{"formula": "Lu4Sn3O12", "sg": "P-1", "xc": "HSE06", "magnetization M [μ_B/atom]": 0.0}
{"formula": "CaFeMoSb₂(PO₄)₆", "sg": "P1", "xc": "r2SCAN+U", "remark": "the magnetic order is undecided", "magnetization M [μ_B/atom]": 0.0}
{"formula": "Ni₂Pd₃Te₅Se₅", "sg": "Cm", "xc": "r2SCAN+rVV10", "magnetization M [μ_B/atom]": 0.0}
{"formula": "Ti₈MoC₆Sb₂", "sg": "Cm", "xc": "GGA-PBEsol", "magnetization M [μ_B/atom]": 0.0}
{"formula": "RbSrBO₃", "sg": "P2₁3", "xc": "r²SCAN", "magnetization M [μ_B/atom]": 0.0}
{"formula": "IrSi2", "sg": "P4/mbm", "xc": "r²SCAN", "magnetization M [μ_B/atom]": 0.0}
{"formula": "Sr₇HgZn₁₆O₂₄", "sg": "P2/m", "xc": "HSE06", "magnetization M [μ_B/atom]": 0.0}
{"formula": "NaIrSn2", "sg": "Cmcm", "xc": "rev-vdW-DF2", "magnetization M [μ_B/atom]": 0.0}
{"formula": "Ni2GaGe", "sg": "P21", "xc": "r²SCAN", "magnetization M [μ_B/atom]": 0.0}
{"formula": "LiCo₄O₈", "sg": "F4̄3m", "xc": "r²SCAN", "magnetization M [μ_B/atom]": 0.2}
{"formula": "Sr₂Ag₃AsO₆", "sg": "C2/m", "xc": "HSE06", "magnetization M [μ_B/atom]": 0.0}
{"formula": "TaPt₂", "sg": "Pnma", "xc": "r²SCAN", "magnetization M [μ_B/atom]": 0.0}
{"formula": "Ta₂FeOsAl₂", "sg": "C2/m", "xc": "r²SCAN", "magnetization M [μ_B/atom]": 0.4}
{"formula": "face-centered cubic Tm", "xc": "r²SCAN", "remark": "4f moments left out", "magnetization M [μ_B/atom]": 0.0, "lab value": "Tm (phase not stated): saturation moment per atom = 7.14 μB (ferromagnetic moment at about 0 K)"}
{"formula": "HfCo₅", "sg": "F4̄3m", "xc": "r²SCAN", "magnetization M [μ_B/atom]": 1.3}
{"formula": "kukharenkoite-(La) (Ba₂La(CO₃)₃F)", "xc": "r²SCAN", "magnetization M [μ_B/atom]": 0.0}
{"formula": "SiC₄H₁₂", "sg": "I4̄3m", "xc": "r²SCAN", "magnetization M [μ_B/atom]": 0.0}
{"formula": "MgAl₃", "sg": "Pm3̄m", "xc": "r²SCAN", "magnetization M [μ_B/atom]": 0.0}
{"formula": "CaMg₁₅O₁₆", "sg": "Pmmm", "xc": "HSE06", "magnetization M [μ_B/atom]": 0.0}
{"formula": "Ni₉Zn₂Ga₄Al₃", "sg": "P31m", "xc": "r²SCAN", "magnetization M [μ_B/atom]": 0.0}
{"formula": "BeSiP₂", "sg": "Pna2₁", "xc": "r2SCAN+rVV10", "magnetization M [μ_B/atom]": 0.0}
{"formula": "NaBa₂PI₂", "sg": "P3̄m1", "xc": "r2SCAN+rVV10", "magnetization M [μ_B/atom]": 0.0}
{"formula": "BaSr₂Sc₆Zr₆Sb₆S₃", "sg": "Immm", "xc": "GGA-PBEsol", "magnetization M [μ_B/atom]": 0.0}
{"formula": "MgV₂O₆", "sg": "P3̄1m", "xc": "r²SCAN", "magnetization M [μ_B/atom]": 0.0}
{"formula": "Li₂Nd₂Si₃", "sg": "Cmcm", "xc": "r²SCAN", "remark": "4f moments left out", "magnetization M [μ_B/atom]": 0.0}
{"formula": "GeP₂S₆", "sg": "R3", "xc": "r2SCAN+rVV10", "magnetization M [μ_B/atom]": 0.0}
{"formula": "Sr₁₂PdSn₅O₂₄", "sg": "P1̄", "xc": "r2SCANh", "magnetization M [μ_B/atom]": 0.0}
{"formula": "NaGeB₃O₇", "sg": "Pna2₁", "xc": "r²SCAN", "magnetization M [μ_B/atom]": 0.0}
{"formula": "Ti₂Ta₉S₂", "sg": "I4/mmm", "xc": "r²SCAN", "magnetization M [μ_B/atom]": 0.0}
{"formula": "YAP (YAlO₃)", "xc": "HSE06", "magnetization M [μ_B/atom]": 0.0}
{"formula": "RhPd₃Bi₈", "sg": "R3̄", "xc": "r2SCAN+rVV10", "magnetization M [μ_B/atom]": 0.0}
{"formula": "Dy12Ge2Si10O41", "sg": "C2/m", "xc": "r²SCAN", "remark": "4f moments left out", "magnetization M [μ_B/atom]": 0.0}